First-principles data

## orthorhombic Ga<sub>5</sub>As<sub>4</sub>Sb (space group No. 44)
GFN1-xTB (tight binding) results
mean atomic volume: 25.0 Å^3/atom

## monoclinic indium(II) selenide
PET-OMat-S+D3(BJ) (machine-learned potential) results
G<sub>VRH</sub>: 11.93 GPa
Young's modulus (Voigt–Reuss–Hill average): 31.10 GPa
ν<sub>H</sub>: 0.304

## IrTe2 (space group P-3m1)
r2SCAN meta-GGA results
average DOS within approximately ±0.2 eV of the Fermi level: 0.547 states/eV per atom
avg. Fermi velocity v<sub>F</sub>: 5.993 10⁵ m/s

## rhombohedral AlB<sub>3</sub>N<sub>2</sub>P<sub>2</sub> (space group No. 160), pressure: 9 GPa
B3LYP results
theoretical band gap E<sub>g</sub>: 2.22 eV

## hexagonal trilithium bismuthide (Li<sub>3</sub>Bi) (space group No. 194), uniaxial [11-20] strain of +2.4%
vdW-DF-C09 results
minimum optical phonon frequency ω<sub>min</sub> at the Γ point (imaginary modes negative): 35.50 cm^-1

## orthorhombic V<sub>3</sub>B<sub>4</sub> (space group No. 71), -2% biaxial strain parallel to (010)
DFT-LDA results
average DOS within approximately ±0.2 eV of the Fermi level: 0.412 states/eV per atom

## triclinic Sc<sub>2</sub>AlIn<sub>3</sub>N<sub>6</sub> (space group No. 1), +0.75% biaxial strain parallel to (010)
CHGNet 0.3.0 (machine-learned potential) results
mean atomic volume: 14.7 Å^3/atom

## monoclinic SnSi<sub>3</sub>O<sub>8</sub> (space group No. 12), ε = +2% along [010], all other strain components zero
DFT-LDA results
remark: doubtful: it includes the strain energy of another functional's geometry
strain-induced change in total energy: 17.91 meV per atom